At the r2SCAN-D4//ωB97X-D3(BJ) level, the gas-phase oxidative addition Rh(C2H4)2(acac) + SiH4 → RhH(C2H4)2(SiH3)(acac) (acac: acetylacetonate) (remark: the same calculation in ωB97M-V missed its lab check on transition metals' reaction enthalpies) shows an enthalpy change of the reaction at 298 K of -14.9 kJ mol⁻¹.

At the PBEsol + Landauer transport level, Cl at the Σ11 (113) symmetric tilt boundary about [1-10] in fcc Rh (substituting for Rh, 8.35 solute atoms per nm²) (remark: the same calculation in r2SCAN missed its lab check on pure metals' clean boundaries) shows a RA_doped − RA_clean of 0.35 fΩ m², an ASR (area-specific resistance) of 0.551 fΩ m², an average probability of electron reflection of 56.4 % and an areal Landauer conductance of 1.023 ×10¹⁵ S/m².